| Formula | Space group | Method | Formation energy per atom [eV per atom] |
|---|---|---|---|
| Zn4Ga4Al3 | P-1, No. 2 | DFT-r2SCAN | 0.08 |
| SrCaPtAl | R3m, No. 160 | r2SCAN+rVV10 | -0.68 |
| Zr3Mn2 | C2/c, No. 15 | DFT-r2SCAN | 0.00 |
| MnIr6Ga5 | Immm, No. 71 | DFT-r2SCAN | -0.48 |
| Cs8Au3HBr4 | R-3m, No. 166 | r2SCAN+rVV10 | -1.11 |
| TaNbCrRu | F-43m | DFT-r2SCAN | -0.20 |
| LiInTeS4 | Imma, No. 74 | DFT-r2SCAN | -0.60 |
| KEuCu2Te4 | P4mm | r2SCAN+rVV10 | -0.79 |
| La3Fe2 | C2/m, No. 12 | DFT-r2SCAN | 0.21 |
| LaCo4Sn6 | I-42m, No. 121 | DFT-r2SCAN | -0.14 |
| CuNpCl5 | C2/c | r2SCAN+rVV10 | -1.72 |
| Sc11Pt4Ga9 | Cmmm, No. 65 | DFT-r2SCAN | -0.90 |
| Ca3Ir4Ga4 | I-43m, No. 217 | DFT-r2SCAN | -0.66 |
| Ba2LuRhO6 | Fm-3m, No. 225 | DFT-r2SCAN | -2.58 |
| CePS4 | I41/acd | DFT-r2SCAN | -1.28 |
| ScRhIn2 | Cmcm | DFT-r2SCAN | -0.63 |
| VCu2 | I4/mmm, No. 139 | DFT-r2SCAN | 0.06 |
| Pb2MnAlS5 | Cmc21 | DFT-r2SCAN | -0.88 |
| YbAu3Ga7 | R-3c, No. 167 | DFT-r2SCAN | -0.38 |
| ordered K0.5Na0.5MnF3 | Cm, No. 8 | r2SCAN+U | -2.99 |
| Ca6Mg5Zn | Cmmm | DFT-r2SCAN | -0.09 |
| Na3Cu2US6 | C2/m, No. 12 | DFT-r2SCAN | -1.05 |
| Zr4SnC2As | P-6m2, No. 187 | DFT-r2SCAN | -1.01 |
| AgBiMo2O8 | I-4m2, No. 119 | DFT-r2SCAN | -1.70 |